GdPdTl (No. 189), (10-10) surface plane, 13.3 Å film
functional: HSE06 hybrid DFT
work function: 3.36 eV

Nb2FePd (P4/mmm)
functional: MACE-MPA-0 (machine-learned potential)
elastic constant C44: 53.44 GPa
Poisson's ratio (Hill average): 0.383
longitudinal speed of sound in a polycrystal: 5.047 km/s
transverse speed of sound in a polycrystal: 2.196 km/s
elastic Debye temperature: 295.2 K

ZrTaC (C2/m)
functional: PET-MAD-S 1.6 (machine-learned potential)
remark: doubtful: the cell is unstable against strain in DFT
bulk modulus: 166 GPa

Ba2PI (No. 166)
functional: r2SCAN meta-GGA
volume: 40.8 Å³ per atom